Calculated properties

[rev-vdW-DF2//r2SCAN+rVV10] α-cristobalite SiO2(101) with a surface Si-H density of 4.9 nm⁻², reaction Si-H* + RuCp2 → Si-Ru(C5H5)* + CpH (RuCp2 = bis(cyclopentadienyl)ruthenium), A = 1.63 nm² per cell (remark: r2SCAN+rVV10 missed its lab check on barriers): activation energy from the adsorbed state = 2.32 eV, energy of the transition state with respect to the separated reactants = 1.90 eV
[r2SCAN+rVV10] bare Ru(10-10) slab, reaction MoF6 → MoF5* + F*, A = 0.92 nm² per cell (remark: this method missed its lab check on barriers; r2SCAN+rVV10's magnetism here may be an artefact): activation energy from the adsorbed state = 0.21 eV, energy of the transition state with respect to the separated reactants = -3.14 eV
[r2SCAN+rVV10] fluorine-functionalized amorphous HfO2 at a coverage of 6.7 F/nm², reaction Hf(MeCp)2Me(OMe) → Hf(MeCp)2(OMe)* + Me* (Hf(MeCp)2Me(OMe) = methoxo(methyl)bis(methylcyclopentadienyl)hafnium), A = 1.19 nm² per cell (remark: this method missed its lab check on barriers; a lower path may exist; crowded by its periodic images; one patch of a glass that a learned potential made; the slab has a lower form): activation energy from the adsorbed state = 1.02 eV, energy of the transition state with respect to the separated reactants = -0.98 eV
[rev-vdW-DF2//r2SCAN+rVV10] bare Cu(111), reaction C2H5S2* → C2H5S* + S* at a full inhibitor layer of 1,2-ethanedithiol (bound by ethanedithiol → C2H5S2* + ½ H2; 6.1 per nm²), 1.48 nm² cell (remark: r2SCAN+rVV10 missed its lab check on layers' densities and losses; a surface atom is also pulled from its site): activation barrier = 1.08 eV
[r2SCAN+rVV10] bare TiN(100), reaction [C2H6N]* + Ru(EtCp)(NC4H4) → EtCp* + [C2H6N]Ru(NC4H4) (Ru(EtCp)(NC4H4) = (ethylcyclopentadienyl)(pyrrolyl)ruthenium) at a full inhibitor layer of bis(dimethylamino)dimethylsilane (bound by SiMe2(NMe2)2 → SiC4H12N* + C2H6N*; 1.1 per nm²), 1.78 nm² cell (remark: not checked against measurements; from a constrained structure, not a true saddle; its electronic state is in doubt): activation energy from the adsorbed state = 3.81 eV